Calculated properties

When ScGa7N8 (Cm) is calculated with r²SCAN, the square root of the per-axis mean-square displacement (MSD) of Sc at 0 K is 0.040 angstrom, the square root of the per-axis mean-square displacement (MSD) of Ga at 0 K is 0.035 angstrom and the square root of the per-axis mean-square displacement (MSD) of N at 0 K is 0.049 angstrom.

When K2YF5 (Pnma) is calculated with r²SCAN, the square root of the per-axis mean-square displacement (MSD) of K at 0 K is 0.060 angstrom, the square root of the per-axis mean-square displacement (MSD) of Y at 0 K is 0.038 angstrom and the square root of the per-axis mean-square displacement (MSD) of F at 0 K is 0.067 angstrom.

When orthorhombic OsB2 (Pmmn) is calculated with r²SCAN, the square root of the per-axis mean-square displacement (MSD) of Os at 0 K is 0.025 angstrom and the square root of the per-axis mean-square displacement (MSD) of B at 0 K is 0.052 angstrom.

When GaTi4N3 (P63/mmc) is calculated with r²SCAN, the square root of the per-axis mean-square displacement (MSD) of Ga at 0 K is 0.043 angstrom, the square root of the per-axis mean-square displacement (MSD) of Ti at 0 K is 0.037 angstrom and the square root of the per-axis mean-square displacement (MSD) of N at 0 K is 0.048 angstrom.

We ran r²SCAN on Zn3Al2S6 (R3) and found that its square root of the per-axis mean-square displacement (MSD) of Zn at 0 K is 0.048 angstrom, its square root of the per-axis mean-square displacement (MSD) of Al at 0 K is 0.052 angstrom and its square root of the per-axis mean-square displacement (MSD) of S at 0 K is 0.051 angstrom.

We ran r²SCAN on Ce2Ac2O7 (Fd-3m) and found that its square root of the per-axis mean-square displacement (MSD) of Ce at 0 K is 0.030 angstrom, its square root of the per-axis mean-square displacement (MSD) of Ac at 0 K is 0.030 angstrom and its square root of the per-axis mean-square displacement (MSD) of O at 0 K is 0.062 angstrom.

We ran r2SCAN+rVV10 on AgAlSe2 (P42/m) and found that its square root of the per-axis mean-square displacement (MSD) of Ag at 0 K is 0.062 angstrom, its square root of the per-axis mean-square displacement (MSD) of Al at 0 K is 0.057 angstrom and its square root of the per-axis mean-square displacement (MSD) of Se at 0 K is 0.049 angstrom.

We ran r2SCAN+rVV10 on aurivilliusite (Hg2OI) and found that its square root of the per-axis mean-square displacement (MSD) of Hg at 0 K is 0.042 angstrom, its square root of the per-axis mean-square displacement (MSD) of O at 0 K is 0.060 angstrom and its square root of the per-axis mean-square displacement (MSD) of I at 0 K is 0.050 angstrom.

When MgTiNi2Bi2 (I-42d) is calculated with r²SCAN, the square root of the per-axis mean-square displacement (MSD) of Mg at 0 K is 0.058 angstrom, the square root of the per-axis mean-square displacement (MSD) of Ti at 0 K is 0.043 angstrom, the square root of the per-axis mean-square displacement (MSD) of Ni at 0 K is 0.042 angstrom and the square root of the per-axis mean-square displacement (MSD) of Bi at 0 K is 0.030 angstrom.

We ran r²SCAN on Ba3Sr4O7 (Immm) and found that its square root of the per-axis mean-square displacement (MSD) of Ba at 0 K is 0.037 angstrom, its square root of the per-axis mean-square displacement (MSD) of Sr at 0 K is 0.041 angstrom and its square root of the per-axis mean-square displacement (MSD) of O at 0 K is 0.068 angstrom.

We ran r2SCAN+U on BiMnInO6 (P-31c) and found that its square root of the per-axis mean-square displacement (MSD) of Bi at 0 K is 0.027 angstrom, its square root of the per-axis mean-square displacement (MSD) of Mn at 0 K is 0.035 angstrom, its square root of the per-axis mean-square displacement (MSD) of In at 0 K is 0.033 angstrom and its square root of the per-axis mean-square displacement (MSD) of O at 0 K is 0.054 angstrom.

When CaAs2O6 (P63/mcm) is calculated with r²SCAN, the square root of the per-axis mean-square displacement (MSD) of Ca at 0 K is 0.047 angstrom, the square root of the per-axis mean-square displacement (MSD) of As at 0 K is 0.032 angstrom and the square root of the per-axis mean-square displacement (MSD) of O at 0 K is 0.052 angstrom.

We ran r²SCAN on EuTaO4 (C2/c) and found that its square root of the per-axis mean-square displacement (MSD) of Eu at 0 K is 0.030 angstrom, its square root of the per-axis mean-square displacement (MSD) of Ta at 0 K is 0.027 angstrom and its square root of the per-axis mean-square displacement (MSD) of O at 0 K is 0.055 angstrom.

We ran r²SCAN on Tb2O2S (P-3m1) and found that its square root of the per-axis mean-square displacement (MSD) of Tb at 0 K is 0.030 angstrom, its square root of the per-axis mean-square displacement (MSD) of O at 0 K is 0.053 angstrom and its square root of the per-axis mean-square displacement (MSD) of S at 0 K is 0.048 angstrom.

We ran r²SCAN on Ag2MnSnS4 (I-4) and found that its square root of the per-axis mean-square displacement (MSD) of Ag at 0 K is 0.058 angstrom, its square root of the per-axis mean-square displacement (MSD) of Mn at 0 K is 0.053 angstrom, its square root of the per-axis mean-square displacement (MSD) of Sn at 0 K is 0.041 angstrom and its square root of the per-axis mean-square displacement (MSD) of S at 0 K is 0.056 angstrom.

We ran r2SCAN+rVV10 on Ba2AuSe (Pmmn) and found that its square root of the per-axis mean-square displacement (MSD) of Ba at 0 K is 0.042 angstrom, its square root of the per-axis mean-square displacement (MSD) of Au at 0 K is 0.042 angstrom and its square root of the per-axis mean-square displacement (MSD) of Se at 0 K is 0.048 angstrom.

When AlB2-type YB2 is calculated with r²SCAN, the square root of the per-axis mean-square displacement (MSD) of Y at 0 K is 0.033 angstrom and the square root of the per-axis mean-square displacement (MSD) of B at 0 K is 0.057 angstrom.

When BaLaGa3O7 (Cmm2) is calculated with r²SCAN, the square root of the per-axis mean-square displacement (MSD) of Ba at 0 K is 0.037 angstrom, the square root of the per-axis mean-square displacement (MSD) of La at 0 K is 0.036 angstrom, the square root of the per-axis mean-square displacement (MSD) of Ga at 0 K is 0.038 angstrom and the square root of the per-axis mean-square displacement (MSD) of O at 0 K is 0.060 angstrom.

We ran r²SCAN on TmCuS2 (Pnma) and found that its square root of the per-axis mean-square displacement (MSD) of Tm at 0 K is 0.035 angstrom, its square root of the per-axis mean-square displacement (MSD) of Cu at 0 K is 0.055 angstrom and its square root of the per-axis mean-square displacement (MSD) of S at 0 K is 0.050 angstrom.

We ran r2SCAN+U on GdCu3Fe4O12 (Im-3) and found that its square root of the per-axis mean-square displacement (MSD) of Gd at 0 K is 0.034 angstrom, its square root of the per-axis mean-square displacement (MSD) of Cu at 0 K is 0.036 angstrom, its square root of the per-axis mean-square displacement (MSD) of Fe at 0 K is 0.038 angstrom and its square root of the per-axis mean-square displacement (MSD) of O at 0 K is 0.053 angstrom.

We ran r2SCAN+rVV10 on AlSb and found that its square root of the per-axis mean-square displacement (MSD) of Al at 0 K is 0.054 angstrom and its square root of the per-axis mean-square displacement (MSD) of Sb at 0 K is 0.039 angstrom.

We ran r²SCAN on Ag2ZrTeO6 (R-3) and found that its square root of the per-axis mean-square displacement (MSD) of Ag at 0 K is 0.043 angstrom, its square root of the per-axis mean-square displacement (MSD) of Zr at 0 K is 0.033 angstrom, its square root of the per-axis mean-square displacement (MSD) of Te at 0 K is 0.027 angstrom and its square root of the per-axis mean-square displacement (MSD) of O at 0 K is 0.059 angstrom.

We ran r²SCAN on Ca2SnMoO6 (P21/c) and found that its square root of the per-axis mean-square displacement (MSD) of Ca at 0 K is 0.048 angstrom, its square root of the per-axis mean-square displacement (MSD) of Sn at 0 K is 0.029 angstrom, its square root of the per-axis mean-square displacement (MSD) of Mo at 0 K is 0.030 angstrom and its square root of the per-axis mean-square displacement (MSD) of O at 0 K is 0.057 angstrom.

We ran r²SCAN on Rh2VSn (I4/mmm) and found that its square root of the per-axis mean-square displacement (MSD) of Rh at 0 K is 0.036 angstrom, its square root of the per-axis mean-square displacement (MSD) of V at 0 K is 0.042 angstrom and its square root of the per-axis mean-square displacement (MSD) of Sn at 0 K is 0.033 angstrom.